Formula	System	Theory	Remark	Result
reaction SiH3CH3* → SiH2CH3* + H* on Si-terminated tetragonal MoSi2(112) precovered with 1.8 C6H6 per nm²	1.65 nm² cell	harmonic transition-state theory on optB88-vdW//rev-vdW-DF2	the same calculation in rev-vdW-DF2 missed its lab check on clean surfaces' barriers; an adsorbed state may be short-lived	common logarithm of the rate constant of the back reaction in s⁻¹ per site, at 300 °C and unit coverages 2.4
lone Zn adatom on the Ru(0001)-(1×1)-H surface with H at the fcc sites	unreacted with the surface	GGA-PBEsol	the same calculation in r2SCAN+rVV10 missed its lab check	energy released on adsorbing a free atom from vacuum (positive if exothermic) 0.69 eV